compound, symmetry, system, theory, remark, result
GaIn4AsSb4, No. 160, +1.5% [0001] uniaxial strain, revTPSS, -, D(E) averaged from about 0.2 eV below to about 0.2 eV above E_F 0.069 states/eV per atom
La-Au-Ag-Ga compound LaAu2AgGa2, No. 164, -, TM, -, D(E) averaged from about 0.2 eV below to about 0.2 eV above E_F 0.553 states/eV per atom
Al2Ga2N3As, No. 156, -3.6% axial strain along [0001] at fixed cross-section, LAK, -, D(E) averaged from about 0.2 eV below to about 0.2 eV above E_F 0.055 states/eV per atom
V3B4 (vanadium boride), No. 71, -, r²SCAN-L, -, D(E) averaged from about 0.2 eV below to about 0.2 eV above E_F 0.417 states/eV per atom
Cu-Li-Al compound Cu4LiAl, No. 12, +2% [001] uniaxial strain, GGA-PBEsol, -, D(E) averaged from about 0.2 eV below to about 0.2 eV above E_F 0.295 states/eV per atom; E_strain 1.526 meV atom⁻¹; uniaxial normal stress (compression negative) 1.784 GPa
PdGeSe4, No. 10, "(100) in-plane biaxial strain of +3%, no out-of-plane cell relaxation", rev-vdW-DF2, -, D(E) averaged from about 0.2 eV below to about 0.2 eV above E_F 0.304 states/eV per atom; E_strain 18.26 meV atom⁻¹; average in-plane stress (tensile positive) 4.162 GPa
As4Te3, No. 166, +1.6% (0001) biaxial strain, M06-SX, -, D(E) averaged from about 0.2 eV below to about 0.2 eV above E_F 0.043 states/eV per atom
Na4Si3Ge, Pmm2, +1% biaxial strain in the (010) plane, GGA-PBEsol, -, D(E) averaged from about 0.2 eV below to about 0.2 eV above E_F 0.270 states/eV per atom; E_strain 1.268 meV atom⁻¹; average in-plane stress (tensile positive) 0.803 GPa
Sc-Hf-Ag compound Sc5HfAg4, No. 123, -, r²SCAN, -, D(E) averaged from about 0.2 eV below to about 0.2 eV above E_F 0.823 states/eV per atom; Hill-averaged shear modulus G_H 37.66 GPa; Hill-averaged Young's modulus 98.62 GPa; elastic tensor component C11 128.5 GPa; elastic tensor component C12 61.05 GPa; elastic tensor component C13 70.46 GPa
Ni3Se4 (nickel selenide), No. 12, keeping the Pd3Se4 lattice, r²SCAN+rVV10, -, D(E) averaged from about 0.2 eV below to about 0.2 eV above E_F 0.699 states/eV per atom
RbKHgSb (rubidium potassium mercury antimonide), No. 187, -, DFT-LDA, -, D(E) averaged from about 0.2 eV below to about 0.2 eV above E_F 0.548 states/eV per atom
Ni2Se3 (nickel selenide), No. 148, keeping the V2Se3 lattice, MS-PBEl, -, D(E) averaged from about 0.2 eV below to about 0.2 eV above E_F 0.688 states/eV per atom
YPtP (yttrium platinum phosphide), No. 187, -, vdW-DF2, -, D(E) averaged from about 0.2 eV below to about 0.2 eV above E_F 0.411 states/eV per atom; average electron speed at the Fermi level 4.404 10⁵ m/s; Hill-averaged shear modulus G_H 32.56 GPa; Hill-averaged Young's modulus 88.56 GPa; elastic tensor component C11 177.7 GPa; elastic tensor component C12 131.4 GPa
Pt-Fe-Pd compound Pt2Fe5Pd3, No. 10, -, GGA-PBEsol, -, D(E) averaged from about 0.2 eV below to about 0.2 eV above E_F 0.642 states/eV per atom; spin polarization near E_F -43.46 %; maximum local spin moment 2.941 μ_B
CrCo2CuN (chromium cobalt copper nitride), No. 123, keeping the CrCo2PdN lattice, BEEF-vdW, -, D(E) averaged from about 0.2 eV below to about 0.2 eV above E_F 0.777 states/eV per atom; spin polarization near E_F -35.89 %; maximum local spin moment 2.161 μ_B
Eu-Mg compound EuMg5, No. 12, -, GGA-PBEsol, doubtful, D(E) averaged from about 0.2 eV below to about 0.2 eV above E_F 0.727 states/eV per atom